Simulation summary

Task: estimate the r2SCAN and HSE06 result for IrTaP3O12 (P1) (remark: signs depend on the cell's orientation).
Answer: piezoelectric stress coefficient (e11) 0.07 C/m², piezoelectric stress coefficient (e12) -0.35 C/m², piezoelectric stress coefficient (e13) -0.14 C/m², piezoelectric stress coefficient (e14) -0.09 C/m², piezoelectric stress coefficient (e15) -0.31 C/m² and piezoelectric stress coefficient (e16) 0.24 C/m²